Calculated properties

Crystal; Space group; System; Theory; Remark; Result
gaseous Pt(OH)(dmap)⁻; -; doublet, anion of: (1-dimethylamino-2-propoxo)(hydroxo)platinum; ωB97X-D3(BJ); -; "Hirshfeld partial charge on platinum -0.02 e; hydroxo ligand Hirshfeld charge q(OH) -0.45 e; Hirshfeld charge on the 1-dimethylamino-2-propoxo ligand -0.53 e; Hirshfeld spin population ρ_spin(Pt) 0.84; Hirshfeld spin population on the hydroxo ligand 0.02; Hirshfeld spin population on the 1-dimethylamino-2-propoxo ligand 0.14"
amorphous indium gallium zinc oxide with an atomic ratio of In:Ga:Zn = 3:1:2; -; "O atom (bonded to 3 In and 1 Zn; 3.19 Å from the defect) at an O vacancy with one H 3.3 Å away (charge -1; as H on metal; the missing O was bonded to 3 In and 1 Zn; the metals nearest to the vacant site are In at 1.7 Å, In at 2.1 Å, In at 2.5 Å, In at 2.7 Å and Zn at 3.7 Å)"; LAK on r2SCAN geometries; "such values missed their lab check; a learned potential made the glass; it may ionize in a larger cell; metals trap two of the electrons, and in HSE06 such forms are almost never as stable as charge +1"; oxygen-17 quadrupolar coupling C_Q 2.11 MHz
HCl adsorbed on bare IrO2(110); -; coverage 0.83 per nm², reacted: split into Cl (on Ir) and H (on O), 1 Cl-H bond opened; RPBE; "the same calculation in r2SCAN+rVV10 missed its lab check; the thin slab distorts"; adsorption energy of the reacted state relative to the gas-phase molecule (negative if exothermic) -2.09 eV
zinc at the coincidence-lattice interface of iridium (111) with the titanium-terminated (111) face of TiN; -; one solute atom per 1.02 nm², matched at 16:13 surface cells, rotated by 13.9°, TiN strained by 0.8% and 0.8%; DFT (r2SCAN); "not checked against measurements; an idealized interface, with no sites tried inside the TiN; the conductor would break within itself first"; ΔE_seg (free surface) for a solute moving from a bulk Ir substitutional site onto the TiN fracture surface, negative if bound -0.01 eV
clean C(100)-(2×1) surface of diamond, with symmetric dimers, after uptake of 4.0 Cl atoms/nm²; -; 1.01 nm² cell; RPBE//r2SCAN+rVV10; "r2SCAN+rVV10 missed its lab check on level shifts; r2SCAN+rVV10's magnetism here may be an artefact"; shift of the vacuum level from the unmodified surface, relative to the potential deep in the slab 0.08 eV
Ge; -; N–C complex (N_Ge–C_Ge), at the measured lattice, charge -2, spin 1/2, about C1 symmetry, nucleus: Ge with 4 Ge at 2.45 to 2.53 Å, 2.53 Å from the atom with the most spin; PBEsol on HSE06 geometries; "probably depends on the cell's size; rough, as it's sensitive to the k-mesh; the isotropic part lacks core polarization"; "isotropic ⁷³Ge hyperfine constant -18.5 MHz; uniaxial part (A∥ − A_iso)/2 of the Ge-73 hyperfine tensor -2.66 MHz"
gaseous GaH2(NHMe); -; name: dihydrido(methylamido)gallium; G0W0@ωB97X-D3(BJ)//ωB97X-D3(BJ); not checked against measurements; "ionisation energy of occupied level 2, counted from the highest, degenerate levels grouped 11.2 eV; ionisation energy of occupied level 3, counted from the highest, degenerate levels grouped 11.8 eV; ionisation energy of occupied level 4, counted from the highest, degenerate levels grouped 13.9 eV; ionisation energy of occupied level 5, counted from the highest, degenerate levels grouped 14.8 eV; ionisation energy of occupied level 6, counted from the highest, degenerate levels grouped 15.2 eV; ionisation energy of occupied level 7, counted from the highest, degenerate levels grouped 16.5 eV"
the reaction MoO2Cl2* → MoO2Cl* + Cl* on Mo(110) precovered with 3.6 C2H5 per nm²; -; 1.12 nm² cell; harmonic transition-state theory on optB88-vdW//rev-vdW-DF2; "the same calculation in rev-vdW-DF2 missed its lab check on clean surfaces' barriers; the layer rearranges into a higher form than its reference, and a lower one may exist; it may split as it lands; no saddle, and the path may rise further; may be too fast, as any rise to the separated fragments isn't counted"; "log10 of the forward rate constant in s⁻¹ at 200 °C 10.0; log10 of the forward rate constant in s⁻¹ at 300 °C 10.5; log10 of the forward rate constant in s⁻¹ at 400 °C 10.9"
Al(CH3)3 on the Al/Rh-terminated (110) surface of RhAl at an initial F coverage of 11.9 atoms nm⁻²; -; 1.01 nm² cell; rev-vdW-DF2; "the surface itself rearranges; the layer rearranges into a lower form than its reference; an adsorbed state may be short-lived; it may split as it lands; the layer has a lower arrangement that the search missed; may include a further rebuilding of the surface"; "d_min(Al–Rh), adsorbate Al to surface Rh 2.92 Å; minimum Al(ads)-Al(surf) bond distance 2.97 Å; d_min(C–Rh), adsorbate C to surface Rh 2.23 Å; longest Al–C bond in the adsorbed species 2.30 Å"
FeCl2(10-14); -; reaction Fe(py)2* + 2 Cl* → Fe vacancy + FeCl2(py)2(g) (py = pyridine) at a top Fe atom (originally bonded to 5 Cl), 1.50 nm² cell; rev-vdW-DF2//r2SCAN+rVV10; "not checked against measurements; includes a rearrangement of the surface; its electronic state is in doubt; the vacancy's form may be peculiar to r2SCAN+rVV10"; etch product desorption energy 0.89 eV
cubic BAs; No. 216; interstitial C (C_i), in the lowest form on its migration path; DFT-PBEsol; not checked against measurements; "defect relaxation volume in charge state -2 at EF = E_VBM 10.5 Å^3; relaxation volume for q = -2, EF at the CBM 12.8 Å^3"
product adduct in the gas-phase ligand-exchange reaction of SnH3Cl with AlH3 to give SnH4 and AlH2Cl; -; singlet; ωB97M-V//ωB97X-D3(BJ); not checked against measurements; enthalpy change from the free reactants at 298 K -104.3 kJ/mol
dissociation of adsorbed Ru(dmbd)(CO)3 into adsorbed Ru(CO)3 and adsorbed dmbd on Ru(10-15); -; dmbd: 2,3-dimethylbutadiene; r2SCAN+rVV10//rev-vdW-DF2; "the same calculation in rev-vdW-DF2 missed its lab check; it probably has a faster way to split; DFT didn't follow the whole path"; "intrinsic activation energy of the surface step, from the adsorbed reactant 0.55 eV; transition-state energy relative to the gas-phase reactant -5.05 eV"
beta-Si3N4; No. 176; Si-site As (As_Si), charge -3, As relaxed off the site, like an interstitial beside a vacancy; DFT (r2SCAN); -; "distance r(As–N) to the nearest N (counting atoms neighbouring As or its initial position) 1.94 Å; As–N bond-stretching force constant (closest N atom among the neighbours of As and of its original site) 12.4 eV/Å²; As–N distance for the 2nd nearest N atom among the neighbors of As and of its initial site 1.96 Å; As–N bond-stretching force constant k (2nd closest N among the neighbours of As and of its original site) 8.2 eV/Å²; distance r(As–Si) to the nearest Si (counting atoms neighbouring As or its initial position) 2.39 Å; As–Si bond-stretching force constant (closest Si atom among the neighbours of As and of its original site) 4.9 eV/Å²"
P_In near the interface of Al2O3 on InP(001) with In termination; -; 8.6 Å into the InP from interface 2, the lower cation-terminated (001) face of InP against Al2O3, at a site bonded to 4 P; hybrid DFT (HSE06); one site in one model; "spin-only total magnetic moment of the supercell, charge state +1 1 μB; minimum bond length at the P atom (P–P bond), charge state +1 2.270 Å; IAO charge on the phosphorus atom (q = +1) 0.29 e; largest Hirshfeld-projected spin on any one atom, an P atom, charge state +1 0.32 μB"
the gas-phase dissociation CoCp(CO)(py)⁺ → CoCp(CO)⁺ + pyridine; -; py: pyridine; ωB97M-V//ωB97X-D3(BJ); "not checked against measurements; a ground state's spin is unsure"; D(0 K) 2.33 eV